The (100) surface plane of WPt3 (Pmmn) (9.1 Å film) was studied in optB88-vdW, where its E_vac − E_F equals 5.63 eV. The (11-20) surface plane of BaGdO2 (R-3m) (3.5 Å film) was studied in DFT-HSE06, where its magnetic moment per atom equals 1.99 μB per atom. Within PBEsol+D3, a Cl dopant on a S site (ClS) (site 1 of 3) in wurtzite-stannite copper zinc germanium sulfide (1 in 16) is found to have a net spin magnetisation per cell of 0.953 Bohr magnetons and a maximum spin magnetic moment on a single atom of 0.123 Bohr magnetons. The (010) surface plane of Sc4ZrN5 (Immm) (6.7 Å film) was studied in HSE12s (remark: doubtful), where its E_vac − E_F equals 1.94 eV. An Ag dopant on an Au site (AgAu) in HfAuIn (F-43m) (1 in 16) was studied in rev-vdW-DF2, where its theoretical largest energy gap near the Fermi level equals 0.353 eV and its theoretical HOMO-LUMO gap equals 0.353 eV. A neutral vacant Ni site (VNi) in TaNbCo5Ni (P4/mmm) (32-atom cell) was studied in DFT-r2SCAN, where its D(E) averaged from about 0.4 eV below to about 0.4 eV above E_F equals 0.810 states/eV per atom. A neutral vacant In site (VIn) (next to 1 Ga, 4 In and 7 Mg) in Mg4In5Ga (P-1) (30-atom cell, from the pure elements) was studied in DFT-r2SCAN, where its energy of formation equals 0.62 eV. Within rVV10, a sheet of ZrS2Br2 (P-1) (1 layer) is found to have a ΔE_f of -1.35 eV atom⁻¹.